According to LAK on r2SCAN geometries, an O atom (bonded to 3 Ga; 3.18 Å from the defect) at an O vacancy (charge 0; the missing O was bonded to 3 Ga; nearest metals Ga at 1.5 Å, Ga at 1.7 Å, Ga at 2.0 Å, Ga at 2.8 Å and Ga at 3.1 Å) in Ga2O3 in the amorphous phase (remark: such values missed their lab check; a learned potential made the glass) has a ¹⁷O quadrupolar coupling constant C_Q of 4.58 MHz.